Simulation summary

## amorphous HfO<sub>2</sub> surface with an OH density of 6.7 nm⁻², reaction CoCp(CO)2 → Co(CO)2* + C5H5* (CoCp(CO)2 = dicarbonyl(cyclopentadienyl)cobalt), at a gas pressure of 10 Pa, in a 1.19 nm² simulation cell
transition-state theory on HSE06-D3(BJ)//r²SCAN+rVV10 results
remark: r2SCAN+rVV10 missed its lab check on sticking probabilities; a lower path may exist; one patch of a glass that a learned potential made; the saddle may be that of another motion; with estimated vibrations
log10 k<sub>fwd</sub> (k<sub>fwd</sub> in s⁻¹, adsorbed reactant) at 250 °C: -7.2